Simulation summary

1. fluorinated monoclinic ZrO2(-111) surface at a F coverage of 18.0 nm⁻², top Zr atom (originally bonded to already come out onto the surface, 6.4 Å from its site, and has 6 F) carrying 4 acac (the surface has 4 F fewer), 1.33 nm² supercell with the surface rebuilt: r2SCAN+rVV10 (remark: a state may be metastable; crowded by its periodic images; includes a rearrangement of the surface; the surface has many rebuilt forms, and lower ones may exist; the surface is metastable, as it has a lower form) atoms-in-molecules (AIM) Bader charge of Zr 2.77 e, sum of the Bader charges of the ligands -2.46 e, outward movement of the Zr atom 0.37 angstrom, smallest bond length linking the zirconium atom to the surface 2.12 angstrom, number of surface bonds retained by the Zr atom 1
2. β-ZrF4(-111), top Zr atom (originally bonded to 6 F) carrying 1 CO, 1.80 nm² cell: r2SCAN+rVV10 atoms-in-molecules (AIM) Bader charge of Zr 2.88 e, sum of the Bader charges of the ligands 0.06 e, outward movement of the Zr atom 0.07 angstrom, smallest bond length linking the zirconium atom to the surface 2.03 angstrom, number of surface bonds retained by the Zr atom 5